[optB88-vdW//rev-vdW-DF2] dissociation step *W(CH3)Cl5 → *WCl5 + *CH3 on the (110) facet of W (remark: the same calculation in rev-vdW-DF2 missed its lab check; the path may rise further; the barrier may be far too high, as the path may not begin at the reactant's lowest pose; only an estimate, as no saddle converged): activation energy from the adsorbed reactant = 0.27 eV
[r²SCAN+rVV10//rev-vdW-DF2] the reaction Ru(C6H6)(chd)* → Ru(cyclo[CH2CHCHCHCHCH])(C6H6)* + H* on Ru(10-15), chd: 1,3-cyclohexadiene (remark: the same calculation in rev-vdW-DF2 missed its lab check; an adsorbate's ring lies on the surface, and has nearly left its metal; DFT didn't follow the whole path): activation energy from the adsorbed reactant = 0.41 eV
[rev-vdW-DF2] the reaction IrCp(CO)* → Ir(CO)* + (Cp)* on Ir(100) (remark: this method missed its lab check; an adsorbate's ring lies on the surface, and has nearly left its metal): activation energy from the adsorbed reactant = 0.96 eV
[r²SCAN+rVV10//rev-vdW-DF2] SiH3CH3* → SiH2CH3* + H* on F-precovered, Si-terminated tetragonal WSi2(112) (16.9 F/nm²), 1.24 nm² of surface per periodic cell (remark: the same calculation in rev-vdW-DF2 missed its lab check on clean surfaces' barriers; the surface itself rearranges; the layer rearranges into a lower form than its reference; the layer has a lower arrangement that the search missed; counts from the reactant's rearranged layer; the top may be too high, as its layer is in a higher form than the reactant's; may include a further rebuilding of the surface): activation energy from the adsorbed reactant = 1.72 eV
[r²SCAN+rVV10//rev-vdW-DF2] elementary step SiCl3OC(CH3)(CHC(CH3)(O))(ads) → SiCl2OC(CH3)(CHC(CH3)(O))(ads) + Cl(ads) on ScSi(010) with Sc/Si termination, indexed with axes c < a < b (remark: the same calculation in rev-vdW-DF2 missed its lab check; a lower, chelated state may have been missed; it probably has a faster way to split): activation energy from the adsorbed reactant = 0.25 eV
[optB88-vdW//rev-vdW-DF2] SiCl3I* dissociation to SiCl3* + I* on the CoSi2(110) surface exposing both Co and Si (remark: the same calculation in rev-vdW-DF2 missed its lab check): activation energy from the adsorbed reactant = 0.33 eV, transition-state energy referenced to the vapour-phase reactant = -0.46 eV
[optB88-vdW//rev-vdW-DF2] dissociation of Ti(CH3)Cl3* into Ti(CH3)Cl2* and Cl* on the Si-terminated C54 TiSi2(111) surface precovered with 17.6 Ti atoms/nm², 1.36 nm² of surface per periodic cell (remark: the same calculation in rev-vdW-DF2 missed its lab check on clean surfaces' barriers; the program warned about an electronic state; it may split as it lands): activation energy from the adsorbed reactant = 0.18 eV
[rev-vdW-DF2] reaction AlH3(N(CH3)3)* → AlH3* + N(CH3)3* on Mo(110) carrying 5.3 preadsorbed Br per nm², 1.12 nm² of surface per periodic cell (remark: this method missed its lab check on clean surfaces' barriers; the layer rearranges into a higher form than its reference, and a lower one may exist; it may split as it lands; only an estimate, as no saddle converged): activation energy from the adsorbed reactant = 1.75 eV
[rev-vdW-DF2] dissociation of adsorbed Si3H8 into adsorbed SiH3SiHSiH3 and H on Co/Si-terminated CoSi(100) at a preadsorbed Si coverage of 13.7 nm⁻², 1.17 nm² of surface per periodic cell (remark: this method missed its lab check on clean surfaces' barriers): activation energy from the adsorbed reactant = 0.43 eV, reverse activation barrier from the separately adsorbed products = 1.52 eV, transition-state energy referenced to the vapour-phase reactant = -0.15 eV
[rev-vdW-DF2] adsorbed CH3NCH2 splitting into adsorbed CH3N and CH2 on θ-CuAl2(101) (Al/Cu-terminated) (remark: this method missed its lab check): activation energy from the adsorbed reactant = 1.49 eV, transition-state energy referenced to the vapour-phase reactant = -0.09 eV
[rev-vdW-DF2] the reaction SiIN(C(CH3)(NCH3))(CH3)* → Me-amd* + SiI* on Ni/Si-terminated NiSi(010) (axes b < a < c), Me-amd: N,N'-dimethylacetamidinate (remark: this method missed its lab check; the barrier may be too low, as DFT didn't follow the whole path): activation energy from the adsorbed reactant = 0.14 eV
[r²SCAN+rVV10//rev-vdW-DF2] CNH* dissociation to CN* + H* on the RuAl(110) surface exposing both Al and Ru (remark: the same calculation in rev-vdW-DF2 missed its lab check; the slab's lower magnetic state isn't used): activation energy from the adsorbed reactant = 0.63 eV
[r²SCAN+rVV10//rev-vdW-DF2] the reaction HfH(NH2)Cl2* → Hf(NH2)Cl2* + H* on Hf/N-terminated HfN(100) (remark: the same calculation in rev-vdW-DF2 missed its lab check): activation energy from the adsorbed reactant = 1.56 eV
[r²SCAN+rVV10//rev-vdW-DF2] reaction Al(N(CH3)2)(Me-amd)* → Al(Me-amd)* + N(CH3)2* on Al-terminated NiAl(100), Me-amd: N,N'-dimethylacetamidinate (remark: the same calculation in rev-vdW-DF2 missed its lab check): activation energy from the adsorbed reactant = 1.15 eV
[r²SCAN+rVV10//rev-vdW-DF2] the reaction TaF5* → TaF4* + F* on Al-terminated Al3Ta(110) precovered with 3.6 CH3CH(CH2)CH3 per nm², 1.4 nm² cell (remark: the same calculation in rev-vdW-DF2 missed its lab check on clean surfaces' barriers; the layer rearranges into a higher form than its reference, and a lower one may exist; an adsorbed state may be short-lived): activation energy from the adsorbed reactant = 0.11 eV
[RPBE//rev-vdW-DF2] reaction SiH3N(CH3)2* → N(CH3)2* + SiH3* on Si-terminated Mo3Si(110) precovered with 3.7 N(CH3)2 per nm², 1.35 nm² of surface per periodic cell (remark: the layer rearranges into a higher form than its reference, and a lower one may exist; the search may have missed a lower arrangement of the layer): activation energy from the adsorbed reactant = 1.92 eV, ΔΔE_TS (covered − clean, each vs. gas phase) = 1.24 eV
[RPBE//rev-vdW-DF2] the reaction RhCp(CO)2* → RhCp(CO)* + CO* on Rh(111) precovered with 7.6 CO per nm², 1.57 nm² cell: activation energy from the adsorbed reactant = 0.03 eV, transition-state energy referenced to the vapour-phase reactant = -0.03 eV, ΔΔE_TS (covered − clean, each vs. gas phase) = 1.35 eV
[r²SCAN+rVV10//rev-vdW-DF2] the reaction SiBr2Cl2* → SiBrCl2* + Br* on Si-terminated ZrSi2(021) (axes c < a < b) (remark: the same calculation in rev-vdW-DF2 missed its lab check; DFT didn't follow the whole path): activation energy from the adsorbed reactant = 0.25 eV, transition-state energy referenced to the vapour-phase reactant = -0.21 eV
[optB88-vdW//rev-vdW-DF2] elementary step RuO4(ads) → RuO3(ads) + O(ads) on CsCl-structured RuSi(110) terminated by both Ru and Si, at Ru precoverage of 16.5 nm⁻², 0.97 nm² of surface per periodic cell (remark: the same calculation in rev-vdW-DF2 missed its lab check on clean surfaces' barriers; the surface itself rearranges; it may split as it lands; the program warned about an electronic state): activation energy from the adsorbed reactant = 0.17 eV
[optB88-vdW//rev-vdW-DF2] the reaction AlH2(acac)* → AlH(acac)* + H* on Al/Cu-terminated η2-CuAl(001) (axes b < c < a), acac: acetylacetonate (remark: the same calculation in rev-vdW-DF2 missed its lab check): activation energy from the adsorbed reactant = 0.59 eV, transition-state energy referenced to the vapour-phase reactant = -2.31 eV
[rev-vdW-DF2] reaction SiH3CH3* → CH3* + SiH3* on Si-terminated IrSi(011) (axes b < a < c) precovered with 4.4 PF3 per nm², 1.57 nm² of surface per periodic cell (remark: this method missed its lab check on clean surfaces' barriers): activation energy from the adsorbed reactant = 1.81 eV, transition-state energy referenced to the vapour-phase reactant = 1.55 eV, ΔΔE_TS (covered − clean, each vs. gas phase) = 0.43 eV
[RPBE//rev-vdW-DF2] reaction Ta(HN(CH3)2)(N(CH3)2)2(NH)* → Ta(N(CH3)2)2(NH)* + HN(CH3)2* on N-terminated ε-TaN(10-11) (remark: the top lies below the separated reactants or products): activation energy from the adsorbed reactant = -0.16 eV
[rev-vdW-DF2] reaction ZrF3* → ZrF2* + F* on Al-terminated D023-ZrAl3(110) (remark: this method missed its lab check): activation energy from the adsorbed reactant = 0.70 eV
[optB88-vdW//rev-vdW-DF2] *CF2O → *CFO + *F over Pt(111) (remark: the same calculation in rev-vdW-DF2 missed its lab check): activation energy from the adsorbed reactant = 0.36 eV, transition-state energy referenced to the vapour-phase reactant = 0.09 eV